DFT results

orthorhombic CaScZn4 (space group Pmmm, orthorhombic), -1% biaxial strain in the (001) plane / r2SCAN meta-GGA (remark: without LO-TO splitting) / highest-frequency Γ mode without LO–TO splitting 241 cm^-1
tetragonal silver gallium ditelluride (space group I-42d, tetragonal), -2.25% uniaxial strain along [110], other dimensions held / MACE-MPA-0 (machine-learned potential) (remark: without LO-TO splitting) / highest-frequency Γ mode without LO–TO splitting 189 cm^-1
tetragonal Sr2AgAl (space group P4/mmm, tetragonal) / SG4 (remark: without LO-TO splitting) / highest-frequency Γ mode without LO–TO splitting 179 cm^-1
tetragonal ZrV2CuN (space group P4/mmm, tetragonal) / r2SCAN meta-GGA (remark: without LO-TO splitting) / highest-frequency Γ mode without LO–TO splitting 735 cm^-1
tetragonal Cs2GeF2Cl4 (space group I4/mmm, tetragonal), +2% biaxial strain in the (001) plane / r2SCAN meta-GGA (remark: without LO-TO splitting) / highest-frequency Γ mode without LO–TO splitting 605 cm^-1
monoclinic TaNbPt2Pd8 (space group C2/m, monoclinic), +4.5% uniaxial strain along [100] / r2SCAN meta-GGA (remark: without LO-TO splitting) / highest-frequency Γ mode without LO–TO splitting 206 cm^-1
orthorhombic TaW5 (space group Cmmm, orthorhombic) / CHGNet 0.3.0 (machine-learned potential) (remark: without LO-TO splitting) / highest-frequency Γ mode without LO–TO splitting 124 cm^-1
Ba2Ag3P (space group Pmm2) / PET-OMat-S (machine-learned potential) (remark: without LO-TO splitting) / highest-frequency Γ mode without LO–TO splitting 221 cm^-1